Calculated properties

[SevenNet-l3i5 (machine-learned potential)] TaNbCo3Ni (R3m): lowest zone-center optical phonon frequency (negative if imaginary) = 64.67 1/cm
[r²SCAN] Al2HfO5 (Cmcm): relative permittivity εr (electronic contribution, averaged over directions) = 3.339, long-wavelength index of refraction (isotropic average) = 1.827
[GGA-PBEsol] Cs4Cu3Ag (Pmm2): atomic volume = 37 A^3/atom
[vdW-DF2] SnSe2 (R3m) (remark: doubtful: it relaxed to a cell whose proportions differ from the given one's by over 8%; without LO-TO splitting): ω_max(Γ) = 153 1/cm
[LDA] Pb3CdSe2Te2 (R3m): conduction-band effective mass = 0.45 m_e
[GGA-PBEsol] Ti3Au2Pb (P4/mmm): atomic volume = 18 A^3/atom
[r²SCAN] VWCN (P3m1), +0.8% [11-20] uniaxial strain (remark: doubtful): λ = 0.107, mean free path of electrons at 300 K = 17.42 nm
[HSE06+D3(BJ)] CdI2-type HfSe2: calculated bandgap energy = 1.2 eV [expt.: band gap 1.13 eV]
[HSE] FeZnAl (Fmm2): total magnetic moment per atom = 0.6 Bohr magnetons per atom
[PET-OMat-S (machine-learned potential)] WFe2Ni (P4/mmm): lowest zone-center optical phonon frequency (negative if imaginary) = 146.2 1/cm
[r²SCAN] AgZnGe (F-43m): mass density = 7.247 g cm⁻³, average nearest-neighbor distance ⟨dNN⟩ = 2.635 angstrom, cell parameter a = 6.086 angstrom, ⟨dNN⟩ (Ag site, 8-fold coordination) = 2.635 angstrom
[GGA-PBEsol] Hf3MoC2Si2 (P3m1): calculated bandgap energy = 0.0 eV